{"compound": "indium gallium oxide (amorphous, 2 In per 1 Ga)", "system": "O atom (bonded to 2 In and 1 Ga; 2.49 Å from the defect) at interstitial H (charge -1; as H on metal; nearest metals In at 1.7 Å, Ga at 2.6 Å, In at 2.8 Å, In at 3.0 Å and In at 3.4 Å)", "method": "LAK on r2SCAN geometries", "remark": "such values missed their lab check; a learned potential made the glass; usually not the lowest form at this charge; includes a lasting rearrangement of the glass", "oxygen-17 quadrupolar coupling C_Q [MHz]": 5.89}
{"compound": "amorphous mixed oxide of indium, gallium and zinc in the atomic proportions 3:2:1", "system": "O atom (bonded to 3 In and 1 Zn; 3.46 Å from the defect) at an O vacancy with one H 2.8 Å away (charge -1; as H on metal; the missing O was bonded to 4 In; the metals nearest to the vacant site are In at 1.7 Å, In at 2.0 Å, In at 2.2 Å, In at 2.4 Å and Ga at 3.4 Å)", "method": "DFT (r2SCAN)", "remark": "such values missed their lab check; a learned potential made the glass; it may ionize in a larger cell; metals trap two of the electrons, and in HSE06 such forms are almost never as stable as charge +1", "oxygen-17 quadrupolar coupling C_Q [MHz]": -0.35, "η (EFG)": 0.82}
{"compound": "amorphous In-Ga-Zn oxide (In:Ga:Zn = 2:3:1)", "system": "O atom (bonded to 1 In and 2 Ga; 2.66 Å from the defect) at an O vacancy (charge +2; the missing O was bonded to 2 In and 1 Ga; nearest metals In at 2.1 Å, In at 2.4 Å, Ga at 2.8 Å, Ga at 3.1 Å and Zn at 3.3 Å)", "method": "DFT (r2SCAN)", "remark": "such values missed their lab check; a learned potential made the glass; includes a lasting rearrangement of the glass", "oxygen-17 quadrupolar coupling C_Q [MHz]": 4.83, "η (EFG)": 0.44}
{"compound": "indium gallium oxide (amorphous, 1 In per 2 Ga)", "system": "O atom (bonded to 2 In and 2 Ga; 3.08 Å from the defect) at interstitial H (charge -1; as H on metal; nearest metals In at 1.7 Å, In at 2.3 Å, Ga at 3.0 Å, In at 3.1 Å and Ga at 3.1 Å)", "method": "HSE06 on r2SCAN geometries", "remark": "such values missed their lab check; a learned potential made the glass; usually not the lowest form at this charge", "oxygen-17 quadrupolar coupling C_Q [MHz]": -3.50}
{"compound": "amorphous mixed oxide of indium, gallium and zinc in the atomic proportions 1:4:1", "system": "O atom (bonded to 4 Ga at 1.89 to 2.12 Å), non-defective cell, melt-quench realization 8", "method": "r2SCAN with semicore states", "remark": "such values missed their lab check; a learned potential made the glass", "oxygen-17 quadrupolar coupling C_Q [MHz]": 1.87}
{"compound": "amorphous mixed oxide of indium, gallium and zinc in the atomic proportions 3:1:2", "system": "O atom (bonded to 1 In, 1 Ga and 1 Zn; 2.84 Å from the defect) at an O vacancy holding two H (charge +2; as one H on metal and a hydroxyl; the missing O was bonded to 4 In; nearest metals In at 2.1 Å, In at 2.3 Å, In at 2.3 Å, In at 2.6 Å and Ga at 3.5 Å)", "method": "LAK on r2SCAN geometries", "remark": "such values missed their lab check; a learned potential made the glass", "oxygen-17 quadrupolar coupling C_Q [MHz]": 4.14}
{"compound": "gallium zinc oxide (amorphous, 1 Ga per 1 Zn)", "system": "O atom (bonded to 3 Ga and 1 Zn; 2.46 Å from the defect) at an O vacancy holding one H (charge -1; as H on metal; the missing O was bonded to 1 Ga and 3 Zn; nearest metals Zn at 1.7 Å, Zn at 1.9 Å, Ga at 2.2 Å, Zn at 2.6 Å and Ga at 3.2 Å)", "method": "DFT (r2SCAN)", "remark": "such values missed their lab check; a learned potential made the glass; metals trap two of the electrons", "oxygen-17 quadrupolar coupling C_Q [MHz]": 2.78, "η (EFG)": 0.86}
{"compound": "amorphous mixed oxide of indium, gallium and zinc in the atomic proportions 2:1:2", "system": "O atom (bonded to 1 In and 3 Zn; 2.99 Å from the defect) at interstitial H (charge -1; as H on metal; nearest metals Zn at 1.6 Å, In at 1.9 Å, Ga at 3.4 Å, Zn at 3.5 Å and Zn at 3.5 Å)", "method": "DFT (r2SCAN)", "remark": "such values missed their lab check; a learned potential made the glass; usually not the lowest form at this charge; the sign means little, as η is near 1", "oxygen-17 quadrupolar coupling C_Q [MHz]": 1.52, "η (EFG)": 0.97}
{"compound": "indium gallium oxide (amorphous, 3 In per 1 Ga)", "system": "O atom (bonded to 2 In and 1 Ga; 3.49 Å from the defect) at an O vacancy (charge +2; the missing O was bonded to 3 In; nearest metals In at 2.2 Å, In at 2.3 Å, In at 2.4 Å, Ga at 3.6 Å and Ga at 3.8 Å)", "method": "HSE06 on r2SCAN geometries", "remark": "such values missed their lab check; a learned potential made the glass; includes a lasting rearrangement of the glass", "oxygen-17 quadrupolar coupling C_Q [MHz]": 4.20}
{"compound": "amorphous Ga-Zn oxide (Ga:Zn = 1:5)", "system": "O atom (bonded to 1 Ga and 3 Zn; 2.86 Å from the defect) at interstitial H (charge +1; as a hydroxyl; nearest metals Ga at 2.5 Å, Zn at 2.6 Å, Zn at 2.9 Å, Zn at 2.9 Å and Zn at 3.0 Å)", "method": "HSE06 on r2SCAN geometries", "remark": "such values missed their lab check; a learned potential made the glass", "oxygen-17 quadrupolar coupling C_Q [MHz]": 1.73}
{"compound": "amorphous mixed oxide of indium, gallium and zinc in the atomic proportions 1:3:6", "system": "O atom (bonded to 1 Ga and 3 Zn; 2.79 Å from the defect) at an O vacancy holding one H (charge -1; as H on metal; the missing O was bonded to 1 In, 1 Ga and 2 Zn; nearest metals Zn at 1.9 Å, Zn at 2.0 Å, Ga at 2.0 Å, In at 2.2 Å and Zn at 2.8 Å)", "method": "HSE06 on r2SCAN geometries", "remark": "such values missed their lab check; a learned potential made the glass; it may ionize in a larger cell; metals trap two of the electrons, and in HSE06 such forms are almost never as stable as charge +1", "oxygen-17 quadrupolar coupling C_Q [MHz]": 3.34}
{"compound": "indium gallium oxide (amorphous, 1 In per 1 Ga)", "system": "O atom (bonded to 2 In and 1 Ga; 3.31 Å from the defect) at two interstitial H from a split H2 (charge 0; as one H on metal and a hydroxyl; the metals nearest to either H are In at 1.8 Å, Ga at 2.3 Å, In at 2.7 Å, In at 2.7 Å and In at 2.8 Å)", "method": "LAK on r2SCAN geometries", "remark": "such values missed their lab check; a learned potential made the glass", "oxygen-17 quadrupolar coupling C_Q [MHz]": 6.91}
{"compound": "InGaZnO₄ in the amorphous state", "system": "O atom (bonded to 2 Ga and 1 Zn; 3.20 Å from the defect) at an O vacancy with one H 2.1 Å away (charge -1; as H on metal; the missing O was bonded to 1 Ga and 2 Zn; the metals nearest to the vacant site are Zn at 1.4 Å, Ga at 1.6 Å, Zn at 2.8 Å, Zn at 3.4 Å and Zn at 3.6 Å)", "method": "LAK on r2SCAN geometries", "remark": "such values missed their lab check; a learned potential made the glass; metals trap two of the electrons, and in HSE06 such forms are almost never as stable as charge +1", "oxygen-17 quadrupolar coupling C_Q [MHz]": 4.15}
{"compound": "amorphous Ga-Zn oxide (Ga:Zn = 2:1)", "system": "O atom (bonded to 2 Ga and 1 Zn; 3.97 Å from the defect) at an O vacancy (charge 0; the missing O was bonded to 3 Ga; nearest metals Ga at 1.4 Å, Ga at 1.5 Å, Ga at 2.8 Å, Ga at 3.4 Å and Ga at 3.6 Å)", "method": "DFT (r2SCAN)", "remark": "such values missed their lab check; a learned potential made the glass; includes a lasting rearrangement of the glass", "oxygen-17 quadrupolar coupling C_Q [MHz]": 4.95, "η (EFG)": 0.50}
{"compound": "amorphous In-Zn oxide (In:Zn = 2:1)", "system": "O atom (bonded to 3 In; to 4 In without the defect; 2.61 Å from the defect) at an O vacancy (charge +2; the missing O was bonded to 4 In; nearest metals In at 2.3 Å, In at 2.4 Å, In at 2.5 Å, In at 2.8 Å and Zn at 3.4 Å)", "method": "HSE06 on r2SCAN geometries", "remark": "such values missed their lab check; a learned potential made the glass", "oxygen-17 quadrupolar coupling C_Q [MHz]": 4.37}
{"compound": "indium zinc oxide (amorphous, 5 In per 1 Zn)", "system": "O atom (of a hydroxyl; neighbours Zn at 2.07 Å (which has 4 O), In at 2.14 Å (5 O); H at 0.994 Å; 0.99 Å from the defect) at interstitial H (charge -1; as a hydroxyl; nearest metals Zn at 2.5 Å, In at 2.6 Å, In at 2.9 Å, In at 2.9 Å and In at 3.0 Å)", "method": "DFT (r2SCAN)", "remark": "such values missed their lab check; a learned potential made the glass; it may ionize in a larger cell; metals trap two of the electrons, and in HSE06 such forms are almost never as stable as charge +1", "oxygen-17 quadrupolar coupling C_Q [MHz]": 5.91, "η (EFG)": 0.72}
{"compound": "amorphous mixed oxide of indium, gallium and zinc in the atomic proportions 3:1:1", "system": "O atom (bonded to 2 In and 2 Zn; to 1 In and 2 Zn without the defect; 2.81 Å from the defect) at an O vacancy holding one H (charge +1; as H on metal; the missing O was bonded to 2 In and 2 Zn; nearest metals Zn at 1.5 Å, In at 2.2 Å, In at 2.3 Å, Zn at 2.3 Å and Zn at 3.4 Å)", "method": "DFT (r2SCAN)", "remark": "such values missed their lab check; a learned potential made the glass", "oxygen-17 quadrupolar coupling C_Q [MHz]": 3.66, "η (EFG)": 0.70}
{"compound": "amorphous In-Ga-Zn oxide (In:Ga:Zn = 2:1:3)", "system": "O atom (bonded to 3 In and 1 Ga; to 3 In without the defect; 3.01 Å from the defect) at interstitial H (charge -1; as H on metal; nearest metals Zn at 1.6 Å, In at 1.9 Å, In at 3.1 Å, In at 3.3 Å and Zn at 3.5 Å)", "method": "LAK on r2SCAN geometries", "remark": "such values missed their lab check; a learned potential made the glass; usually not the lowest form at this charge", "oxygen-17 quadrupolar coupling C_Q [MHz]": -1.71}
{"compound": "gallium zinc oxide (amorphous, 5 Ga per 1 Zn)", "system": "O atom (bonded to 2 Ga and 1 Zn; 2.80 Å from the defect) at an O vacancy (charge 0; the missing O was bonded to 2 Ga and 1 Zn; nearest metals Ga at 1.6 Å, Ga at 1.6 Å, Zn at 2.3 Å, Ga at 2.9 Å and Ga at 3.2 Å)", "method": "HSE06 on r2SCAN geometries", "remark": "such values missed their lab check; a learned potential made the glass", "oxygen-17 quadrupolar coupling C_Q [MHz]": 4.99}
{"compound": "amorphous Ga-Zn oxide (Ga:Zn = 1:2)", "system": "O atom (bonded to 1 Ga and 3 Zn; 3.44 Å from the defect) at an O vacancy holding one H (charge +1; as H on metal; the missing O was bonded to 4 Zn; nearest metals Zn at 1.7 Å, Zn at 2.0 Å, Zn at 2.2 Å, Zn at 2.7 Å and Zn at 3.2 Å)", "method": "DFT (r2SCAN)", "remark": "such values missed their lab check; a learned potential made the glass", "oxygen-17 quadrupolar coupling C_Q [MHz]": 2.42, "η (EFG)": 0.79}
{"compound": "indium gallium oxide (amorphous, 1 In per 5 Ga)", "system": "O atom (neighbours Ga at 1.83 Å (which has 4 O), Ga at 1.88 Å (4 O), Ga at 1.92 Å (4 O); 2.42 Å from the defect) at an O vacancy (charge +2; the missing O was bonded to 3 Ga; nearest metals Ga at 2.2 Å, Ga at 2.6 Å, Ga at 2.9 Å, Ga at 3.1 Å and Ga at 3.1 Å)", "method": "LAK on r2SCAN geometries", "remark": "such values missed their lab check; a learned potential made the glass", "oxygen-17 quadrupolar coupling C_Q [MHz]": 5.88, "η (EFG)": 0.45}
{"compound": "amorphous mixed oxide of indium, gallium and zinc in the atomic proportions 5:1:3", "system": "O atom (of a hydroxyl; neighbours Ga at 1.97 Å (which has 4 O), In at 2.16 Å (5 O), Zn at 2.35 Å (5 O); H at 0.994 Å; 0.99 Å from the defect) at interstitial H (charge +1; as a hydroxyl; nearest metals Ga at 2.3 Å, In at 2.5 Å, Ga at 2.8 Å, In at 2.9 Å and Zn at 3.0 Å)", "method": "DFT (r2SCAN)", "remark": "such values missed their lab check; a learned potential made the glass; includes a lasting rearrangement of the glass; the sign means little, as η is near 1", "oxygen-17 quadrupolar coupling C_Q [MHz]": 3.93, "η (EFG)": 0.94}
{"compound": "indium zinc oxide (amorphous, 1 In per 3 Zn)", "system": "O atom (bonded to 4 Zn; to 1 In and 3 Zn without the defect; 3.24 Å from the defect) at an O vacancy (charge +2; the missing O was bonded to 3 In and 1 Zn; nearest metals In at 2.0 Å, Zn at 2.3 Å, In at 2.4 Å, In at 2.7 Å and In at 3.5 Å)", "method": "HSE06 on r2SCAN geometries", "remark": "such values missed their lab check; a learned potential made the glass; includes a lasting rearrangement of the glass", "oxygen-17 quadrupolar coupling C_Q [MHz]": 4.52}
{"compound": "amorphous mixed oxide of indium, gallium and zinc in the atomic proportions 4:1:1", "system": "O atom (bonded to 2 In, 1 Ga and 1 Zn; to 1 In, 1 Ga and 1 Zn without the defect; 3.96 Å from the defect) at interstitial H (charge +1; as a hydroxyl; nearest metals Ga at 2.3 Å, Ga at 2.6 Å, In at 2.7 Å, Zn at 3.2 Å and In at 3.2 Å)", "method": "HSE06 on r2SCAN geometries", "remark": "such values missed their lab check; a learned potential made the glass", "oxygen-17 quadrupolar coupling C_Q [MHz]": 3.81}
{"compound": "amorphous mixed oxide of indium, gallium and zinc in the atomic proportions 10:1:1", "system": "O atom (bonded to 2 In and 1 Ga; to 3 In and 1 Ga without the defect; 3.22 Å from the defect) at an O vacancy holding one H (charge +1; as H on metal; the missing O was bonded to 2 Ga and 1 Zn; nearest metals Ga at 1.8 Å, Zn at 1.9 Å, Ga at 2.8 Å, Ga at 3.2 Å and In at 3.5 Å)", "method": "DFT (r2SCAN)", "remark": "such values missed their lab check; a learned potential made the glass", "oxygen-17 quadrupolar coupling C_Q [MHz]": 4.46, "η (EFG)": 0.40}
{"compound": "amorphous mixed oxide of indium, gallium and zinc in the atomic proportions 1:3:2", "system": "O atom (bonded to 1 Ga and 2 Zn; 3.16 Å from the defect) at an O vacancy holding one H (charge -1; as H on metal; the missing O was bonded to 2 Ga and 1 Zn; nearest metals Ga at 1.6 Å, Zn at 1.7 Å, Ga at 1.9 Å, Ga at 2.9 Å and Zn at 3.4 Å)", "method": "HSE06 on r2SCAN geometries", "remark": "such values missed their lab check; a learned potential made the glass; it may ionize in a larger cell; metals trap two of the electrons, and in HSE06 such forms are almost never as stable as charge +1; the sign means little, as η is near 1", "oxygen-17 quadrupolar coupling C_Q [MHz]": 4.35}